reaction Mo(CH2CHCH2)Cp(CO)2* → Mo(CH2CHCH2)(CO)2* + (Cp)* on Mo(110) precovered with 4.6 H per nm², in-plane cell area 1.75 nm² by rev-vdW-DF2 (remark: this method missed its lab check on clean surfaces' barriers; a bond is so stretched that an adsorbate may be little more than its pieces; an adsorbed state may be short-lived; DFT didn't follow the whole path) -> activation energy from the adsorbed reactant 1.91 eV
CH₂CH(ads) → CH₂C(ads) + H(ads) on the Ru(10-11) surface by optB88-vdW//rev-vdW-DF2 (remark: the same calculation in rev-vdW-DF2 missed its lab check) -> activation energy from the adsorbed reactant 0.19 eV
elementary step CH₂C(O)CHCO* + * → CH₂C(CH)O* + CO* on Rh(111) by r2SCAN+rVV10//rev-vdW-DF2 (remark: the same calculation in rev-vdW-DF2 missed its lab check; the slab's lower magnetic state isn't used) -> activation energy from the adsorbed reactant 0.91 eV
scission of surface-bound CC(O)O into surface-bound CO₂ and a carbon adatom on Ir(211) by optB88-vdW//rev-vdW-DF2 (remark: the same calculation in rev-vdW-DF2 missed its lab check) -> activation energy from the adsorbed reactant 1.07 eV